gas-phase reaction Ti(N(CH3)2)2Cl2 → Ti(CH3NCH2)Cl2 + HN(CH3)2 by ωB97M-V//PBE0-D3(BJ) (remark: not checked against measurements) → ΔrH(298 K) 204.4 kJ/mol
gas-phase reaction SnCl3(OMe) → SnHCl3 + HCHO by ωB97M-V//PBE0-D3(BJ) (remark: not checked against measurements) → ΔH_rxn at 298 K 101.0 kJ/mol, ΔG_rxn at 298 K and 1 bar 58 kJ/mol, ΔG_rxn at 500 K and 1 bar 26 kJ/mol, ΔG_rxn at 700 K and 1 bar -5 kJ/mol
the gas-phase reaction MoI4 + H2 → MoHI3 + HI by ωB97M-V//PBE0-D3(BJ) (remark: not checked against measurements) → ΔH_rxn at 298 K 107.6 kJ/mol, ΔG_rxn at 298 K and 1 bar 92 kJ/mol, ΔG_rxn at 500 K and 1 bar 81 kJ/mol, ΔG_rxn at 700 K and 1 bar 69 kJ/mol
gas-phase formation of Zr(SiH3)Cl3 and HCl from ZrCl4 and SiH4 by silylation by CCSD(T)//ωB97X-D3(BJ) (remark: not checked against measurements) → ΔrH(298 K) 199.0 kJ/mol